Simulation summary

| Compound | System | Method | Remark | Result |
|---|---|---|---|---|
| amorphous In-Zn oxide (In:Zn = 1:3) | Zn atom (bonded to 4 O; 3.95 Å from the defect) at an O vacancy holding one H (charge +1; as H on metal; the missing O was bonded to 3 In and 1 Zn; nearest metals In at 2.0 Å, In at 2.3 Å, Zn at 2.6 Å, In at 2.7 Å and In at 3.6 Å) | DFT-r2SCAN | such values missed their lab check; a learned potential made the glass | QCC C_Q for Zn-67 26.3 MHz; electric-field-gradient (EFG) asymmetry η 0.47 |
| amorphous In-Zn oxide (In:Zn = 1:5) | Zn atom (bonded to 4 O and 1 H; to 4 O without the defect; 1.81 Å from the defect) at interstitial H (charge -1; as H on metal; nearest metals Zn at 1.6 Å, Zn at 1.8 Å, Zn at 2.2 Å, Zn at 3.3 Å and Zn at 3.3 Å) | LAK on r2SCAN geometries | such values missed their lab check; a learned potential made the glass; usually not the lowest form at this charge; includes a lasting rearrangement of the glass | QCC C_Q for Zn-67 19.5 MHz |
| amorphous Ga-Zn oxide (Ga:Zn = 1:5) | Zn atom (bonded to 4 O; 3.59 Å from the defect) at interstitial H (charge -1; as H on metal; nearest metals Zn at 1.6 Å, Ga at 1.7 Å, Ga at 3.1 Å, Zn at 3.2 Å and Zn at 3.4 Å) | LAK on r2SCAN geometries | such values missed their lab check; a learned potential made the glass; usually not the lowest form at this charge | QCC C_Q for Zn-67 25.5 MHz |
| amorphous In-Ga-Zn-O (In:Ga:Zn = 2:1:3) | Zn atom (bonded to 4 O; 1.77 Å from the defect) at an O vacancy (charge +2; the missing O was bonded to 2 In and 2 Zn; nearest metals Zn at 1.8 Å, In at 2.6 Å, Zn at 2.6 Å, In at 2.7 Å and In at 3.4 Å) | LAK on r2SCAN geometries | such values missed their lab check; a learned potential made the glass; includes a lasting rearrangement of the glass | QCC C_Q for Zn-67 19.6 MHz |
| amorphous gallium zinc oxide with an atomic Ga:Zn ratio of 1:2 | Zn atom (bonded to 4 O at 1.90 to 2.00 Å), defect-free quenched configuration #7 | r2SCAN with semicore states | such values missed their lab check; a learned potential made the glass | QCC C_Q for Zn-67 15.3 MHz |
| amorphous In-Ga-Zn-O (In:Ga:Zn = 1:3:6) | Zn atom (bonded to 4 O; 3.81 Å from the defect) at an O vacancy (charge +2; the missing O was bonded to 1 Ga and 3 Zn; nearest metals Zn at 2.3 Å, Zn at 2.5 Å, Zn at 2.6 Å, Ga at 2.8 Å and Zn at 3.2 Å) | HSE06 on r2SCAN geometries | such values missed their lab check; a learned potential made the glass; includes a lasting rearrangement of the glass | QCC C_Q for Zn-67 -24.9 MHz |
| amorphous indium zinc oxide with an atomic In:Zn ratio of 1:2 | Zn atom (bonded to 4 O at 1.97 to 2.00 Å), defect-free quenched configuration #5 | r2SCAN with semicore states | such values missed their lab check; a learned potential made the glass | QCC C_Q for Zn-67 17.3 MHz |
| amorphous Ga-Zn oxide (Ga:Zn = 1:1) | Zn atom (bonded to 4 O; 3.28 Å from the defect) at interstitial H (charge -1; as a hydroxyl; nearest metals Zn at 2.2 Å, Zn at 2.4 Å, Ga at 2.5 Å, Ga at 3.0 Å and Ga at 3.0 Å) | DFT-r2SCAN | such values missed their lab check; a learned potential made the glass; metals trap two of the electrons; includes a lasting rearrangement of the glass | QCC C_Q for Zn-67 25.7 MHz; electric-field-gradient (EFG) asymmetry η 0.80 |